First-principles data

harmonic transition-state theory on r2SCAN+rVV10//rev-vdW-DF2 run on HCOOH* decomposition to COOH* + H* over Ru(10-15) in the presence of coadsorbed ethylcyclopentadienyl (EtCp) at 1.8 nm⁻², 1.69 nm² surface supercell (remark: the same calculation in rev-vdW-DF2 missed its lab check on clean surfaces' barriers; any barrier to entering the layer is left out; the saddle is mainly another motion than the bond's breaking) finished: common logarithm of the reaction probability per surface collision from the gas phase at 300 °C, layer blocking not included = 0.0